r2SCAN+rVV10 shifted to the HSE06 gap gives tetragonal Al2SbTe4 (space group P4/nnc) a n(E ⊥ c) at 589 nm of 4.66 and a refractive index along the c axis at 589 nm of 3.40.
r2SCAN+rVV10 shifted to the HSE06 gap gives C15H10BrNO2 (space group Cc) a n (E ∥ b, λ = 589 nm) of 1.67, a refractive index at 589 nm nearly normal to the ab plane of 1.85 and a refractive index at 589 nm for light polarized at 4° to a of 2.15.
r2SCAN+rVV10 shifted to the HSE06 gap gives K2Na3TlBr6 (space group C2/m) a n (E ∥ b, λ = 589 nm) of 1.80, a refractive index at 589 nm for light polarized at 52° to a of 1.81 and a refractive index at 589 nm at 37° to the c axis of 1.83.
r2SCAN+rVV10 shifted to the HSE06 gap gives C5H8O3S2 (space group P21/c) a refractive index at 589 nm for light polarized at 13° to a of 1.69, a n (E ∥ b, λ = 589 nm) of 1.76 and a refractive index at 589 nm at 24° to the c axis of 1.88.
r2SCAN shifted to the HSE06 gap gives tetragonal yttrium magnesium selenide (Y2MgSe4) (space group I-42d) a n(E ⊥ c) at 589 nm of 2.58 and a refractive index along the c axis at 589 nm of 2.62.
r2SCAN shifted to the HSE06 gap predicts that rhombohedral potassium zirconium tungsten oxide (K2ZrW3O12) (space group R-3m) has a n(E ⊥ c) at 589 nm of 2.17 and a refractive index along the c axis at 589 nm of 2.22.
r2SCAN+rVV10 shifted to the HSE06 gap predicts that monoclinic HoIBr2 (space group C2/m) has a refractive index at 589 nm at 27° to the c axis of 1.96, a refractive index at 589 nm for light polarized at 44° to a of 2.02 and a n (E ∥ b, λ = 589 nm) of 2.04.
r2SCAN shifted to the HSE06 gap predicts that orthorhombic Ac2In(SH)S4 (space group Cmc21) has a n (E ∥ a, λ = 589 nm) of 2.52, a n (E ∥ b, λ = 589 nm) of 2.57 and a refractive index along the c axis at 589 nm of 2.54.
r2SCAN+U shifted to the HSE06 gap predicts that tetragonal manganese tantalum oxide (Mn3Ta2O8) (space group I41/a) has a n(E ⊥ c) at 589 nm of 2.16 and a refractive index along the c axis at 589 nm of 2.18.
r2SCAN shifted to the HSE06 gap predicts that monoclinic Na3LiZnRuO6 (space group C2) has a n (E ∥ a, λ = 589 nm) of 1.49, a n (E ∥ b, λ = 589 nm) of 2.13 and a refractive index at 589 nm normal to the ab plane of 2.20.
r2SCAN+rVV10 shifted to the HSE06 gap gives C14H12O2 (space group P-1) a refractive index at 589 nm at 57° to the c axis of 1.58, a refractive index at 589 nm at 43° to the c axis of 1.83 and a refractive index at 589 nm for light polarized at 27° to a of 1.98.
r2SCAN+rVV10 shifted to the HSE06 gap predicts that tetragonal cadmium tin chloride (Cd2SnCl8) (space group I-42m) has a n(E ⊥ c) at 589 nm of 1.78 and a refractive index along the c axis at 589 nm of 1.79.
r2SCAN shifted to the HSE06 gap predicts that KDyGe2O6 (space group C2/c) has a refractive index at 589 nm at 14° to the c axis of 1.72, a n (E ∥ b, λ = 589 nm) of 1.75 and a refractive index at 589 nm for light polarized at 28° to a of 1.76.
r2SCAN shifted to the HSE06 gap predicts that orthorhombic strontium thulium copper selenide (SrTmCuSe3) (space group Cmcm) has a n (E ∥ a, λ = 589 nm) of 2.77, a n (E ∥ b, λ = 589 nm) of 2.68 and a refractive index along the c axis at 589 nm of 2.76.
r2SCAN shifted to the HSE06 gap gives tetragonal silver cadmium indium fluoride (AgCdInF6) (space group P42nm) a n(E ⊥ c) at 589 nm of 1.55 and a refractive index along the c axis at 589 nm of 1.56.
r2SCAN shifted to the HSE06 gap gives orthorhombic calcium cadmium oxide (Ca2CdO3) (space group Immm) a n (E ∥ a, λ = 589 nm) of 2.00, a n (E ∥ b, λ = 589 nm) of 2.01 and a refractive index along the c axis at 589 nm of 1.99.